DFT results

Crystal	Symmetry	System	Theory	Remark	Result
corundum (Al$_2$O$_3$)	-	(C$_{Al}$–V$_{O}$) defect complex, charge 0, spin 1/2, about C1 symmetry, nucleus: Al with 6 O at 1.82 to 2.01 Å, 2.9 Å from the atom with the most spin	r2SCAN on HSE06 geometries	this charge is never the stable one	²⁷Al quadrupolar coupling constant 2.93 MHz; spin density integrated over the atom's Voronoi cell 0.006 electrons
wurtzite AlN	P63mc	As on N's site, charge +3, spin 1/2, about C1 symmetry, nucleus: Al with 3 N at 1.83 to 1.84 Å and 1 As at 2.53 Å, 2.53 Å from the atom with the most spin	HSE06	-	²⁷Al quadrupolar coupling constant 22.8 MHz; electric field gradient asymmetry parameter 0.14; spin density integrated over the atom's Voronoi cell 0.068 electrons; p contribution to the site's PAW-sphere spin magnetisation 0.015 electrons; d-orbital spin population in the atom's PAW sphere 0.010 electrons
alpha-quartz SiO$_2$	P3$_2$21	(Al$_{Si}$–H$_{i}$) defect complex, charge +1, spin 1/2, about C1 symmetry, nucleus: Al with 4 O at 1.66 to 1.83 Å, part of the defect, 1.76 Å from the atom with the most spin	PBEsol on HSE06 geometries	HSE06, which gave the structure, may spread the hole too far	²⁷Al quadrupolar coupling constant -13.9 MHz; spin density integrated over the atom's Voronoi cell -0.006 electrons